Calculated properties

[PBEsol+DMFT at 600 K with a fixed double counting] Co9B (Cmcm), double counting: fixed, bands: pbesol, kelvin: 600: share of the density of states projected onto magnetic ions at the poorer gap edge in dynamical mean-field theory (0 if there is no gap or a wide band sets it) = 0.00 %, site-averaged persistent magnetic moment μ_Co in DMFT = 1.03 Bohr magnetons
[r2SCAN meta-GGA] MoRh8 (C2/m): mean atomic volume = 13.9 Å^3/atom
[r2SCAN meta-GGA] InTiO (P321): mean atomic volume = 16.2 Å^3/atom
[r2SCAN meta-GGA] LiFe6P4 (P-6m2) (remark: the magnetic order is undecided): maximum on-site magnetic moment = 2.56 Bohr magnetons, magnetization = 0.60 T, modulus of the electron spin polarization P(EF) = 35 %, energy of the lowest non-ferromagnetic order relative to the ferromagnetic state = -29 meV per magnetic atom
[r2SCAN meta-GGA] LaV2Cu2 (P3m1): maximum on-site magnetic moment = 1.75 Bohr magnetons, magnetization = 0.00 T, modulus of the electron spin polarization P(EF) = 0.00 %
[r2SCAN meta-GGA] CrAgIn8 (Pm-3m): computed Eg = 0.00 eV
[r2SCAN meta-GGA] AlSnF7 (Imma): enthalpy of formation = -3.15 eV/atom
[r2SCAN meta-GGA] (11-1) Fe2Ru2CuGa7 surface (C2): surface formation energy = 1.31 J/m2
[r2SCAN meta-GGA] ScNi2Al2Si (Pmmn): net spin moment = 0.00 μB per atom
[r2SCAN+rVV10] Au2CSe (P1): density = 11.09 g/cc, formation energy with respect to competing phases = 47 meV/atom, crystal binding energy relative to isolated atoms = 4.51 eV/atom, electronic density of states at the Fermi level N(EF) = 0.17 per eV per atom
[HSE06 hybrid DFT] K4PbO3(O2) (P-1): computed lowest direct bandgap = 2.38 eV, bandgap calculated with spin–orbit coupling (SOC) = 2.40 eV
[r2SCAN meta-GGA] (111) Ca2Tc3O8 surface (C2/m): surface formation energy = 1.24 J/m2